Simulation summary

Task: estimate the r2SCAN+rVV10 result for a surface N atom (bonded to 2 Si, and to C of the adsorbate; 0.3 Å below the adsorbate-free surface's top heavy atom) beside intact adsorbed Ru(EtCp)2 on β-Si₃N₄ (0001) surface without adsorbates (adsorbed at a surface density of 0.67 × 10¹⁴ per cm²) (remark: the surface is metastable, as it has a lower form; partly dissociated, with a bond stretched by over 18%).
Answer: bond length N-Si 1.73 Å and bond length N-C (to the adsorbate) 1.47 Å